Computed values

C at the coincidence interface of Mo(110) with Al-terminated α-Al2O3(0001), one solute atom per 0.77 nm², matched at 11:4 surface cells, rotated by 7.1°, Al2O3 strained by 2.4% and -3.9%; RPBE (remark: not checked against measurements; an idealized interface, with no sites tried inside the Al2O3; the cell's two interfaces act on each other across the thin layer); segregation energy from an interstitial site in bulk Mo (negative if bound) (most stable site) -1.64 eV